When the gas-phase dissociation Al(iPr)⁺ → Al + iPr⁺ is calculated with ωB97M-V//ωB97X-D3(BJ) (remark: not checked against measurements), the dissociation energy at 0 K is 2.71 eV.

When the gas-phase dissociation IrCp(CO)(NMe3)⁺ → IrCp(NMe3)⁺ (rearranged) + CO is calculated with ωB97M-V//ωB97X-D3(BJ) (remark: not checked against measurements), the dissociation energy at 0 K is 2.12 eV.

We ran ωB97M-V//ωB97X-D3(BJ) on the gas-phase dissociation Mo(tBu)Cl5⁺ (rearranged) → MoCl5⁺ + tBu (remark: not checked against measurements) and found that its dissociation energy at 0 K is 3.42 eV.

We ran ωB97M-V//ωB97X-D3(BJ) on the gas-phase dissociation ZnH(vinyl)⁻ → ZnH⁻ + C2H3 (remark: not checked against measurements; more diffuse functions might bind the anion more; the ion is at best metastable) and found that its dissociation energy at 0 K is 2.24 eV.

We ran ωB97M-V//ωB97X-D3(BJ) on the gas-phase dissociation ZnPh⁺ → Zn + Ph⁺ (remark: not checked against measurements) and found that its dissociation energy at 0 K is 2.01 eV.

We ran ωB97M-V//ωB97X-D3(BJ) on the BFI⁻ + I dissociation channel of isolated BFI$_2$⁻ (remark: not checked against measurements) and found that its dissociation energy at 0 K is 2.07 eV.

When Cl loss from SiF$_2$ClBr⁺ to give SiF$_2$Br⁺ in the gas phase is calculated with ωB97M-V//ωB97X-D3(BJ) (remark: not checked against measurements), the dissociation energy at 0 K is 1.96 eV.

We ran ωB97M-V//ωB97X-D3(BJ) on the gas-phase dissociation Sb(SiMe3)2⁻ → Sb(SiMe3) + SiMe3⁻ (remark: not checked against measurements) and found that its dissociation energy at 0 K is 3.40 eV.

When the dissociation of gaseous IrH$_2$Cl$_2$⁺ into IrH$_2$Cl and Cl⁺ is calculated with ωB97M-V//ωB97X-D3(BJ) (remark: not checked against measurements), the dissociation energy at 0 K is 6.92 eV.

When I loss from RhI(CO)$_3$⁺ to give Rh(CO)$_3$⁺ in the gas phase is calculated with ωB97M-V//ωB97X-D3(BJ) (remark: not checked against measurements), the dissociation energy at 0 K is 1.36 eV.

We ran ωB97M-V//ωB97X-D3(BJ) on the gas-phase dissociation InH2(SiMe3)⁺ (in loosely held pieces) → InH2 + SiMe3⁺ (remark: not checked against measurements) and found that its dissociation energy at 0 K is 2.09 eV.

When the gas-phase dissociation In(allyl)3⁺ → In(allyl)2⁺ + allyl is calculated with ωB97M-V//ωB97X-D3(BJ) (remark: not checked against measurements), the dissociation energy at 0 K is 0.87 eV.

We ran ωB97M-V//ωB97X-D3(BJ) on the gas-phase dissociation HCS⁻ → CH + S⁻ (remark: not checked against measurements) and found that its dissociation energy at 0 K is 4.81 eV.

When the gas-phase dissociation InMe2(NHMe)⁺ → InMe(NHMe)⁺ + CH3 is calculated with ωB97M-V//ωB97X-D3(BJ) (remark: not checked against measurements), the dissociation energy at 0 K is 1.52 eV.

When the gas-phase dissociation Ti(NH2)(NMe2)⁻ → Ti(NH2)⁻ + NMe2 is calculated with ωB97M-V//ωB97X-D3(BJ) (remark: not checked against measurements), the dissociation energy at 0 K is 3.14 eV.

When the gas-phase dissociation IrCp(CO)(PF3)⁺ → Ir(CO)(PF3) + Cp⁺ is calculated with ωB97M-V//ωB97X-D3(BJ) (remark: not checked against measurements), the dissociation energy at 0 K is 5.21 eV.

We ran ωB97M-V//ωB97X-D3(BJ) on the TaOCl$_2$⁻ + Cl dissociation channel of isolated TaOCl$_3$⁻ (remark: not checked against measurements) and found that its dissociation energy at 0 K is 4.57 eV.

We ran ωB97M-V//ωB97X-D3(BJ) on the gas-phase dissociation TaCl5(NMe3)⁻ → TaCl5⁻ + NMe3 (remark: not checked against measurements) and found that its dissociation energy at 0 K is 0.85 eV.

We ran ωB97M-V//ωB97X-D3(BJ) on the gas-phase dissociation IrCp(CO)(OH2)⁺ → Ir(CO)(OH2) + Cp⁺ (remark: not checked against measurements) and found that its dissociation energy at 0 K is 5.00 eV.

When the dissociation of SiHFClBr⁻ into SiHFBr and Cl⁻ in the gas phase is calculated with ωB97M-V//ωB97X-D3(BJ) (remark: not checked against measurements), the dissociation energy at 0 K is 1.76 eV.

When the gas-phase dissociation TiCl(NMe2)⁻ → TiCl + NMe2⁻ is calculated with ωB97M-V//ωB97X-D3(BJ) (remark: not checked against measurements; a ground state's spin is unsure), the dissociation energy at 0 K is 3.81 eV.

When the gas-phase dissociation PtHMe3⁻ → PtMe3⁻ + H is calculated with ωB97M-V//ωB97X-D3(BJ) (remark: not checked against measurements), the dissociation energy at 0 K is 1.94 eV.

When the gas-phase dissociation Mo(O)Me⁻ → MoMe + O⁻ is calculated with ωB97M-V//ωB97X-D3(BJ) (remark: not checked against measurements; a ground state's spin is unsure), the dissociation energy at 0 K is 5.59 eV.

We ran ωB97M-V//ωB97X-D3(BJ) on the gas-phase dissociation TiCl4(NMe3)⁺ (in loosely held pieces) → TiCl4⁺ + NMe3 (remark: not checked against measurements) and found that its dissociation energy at 0 K is 3.90 eV.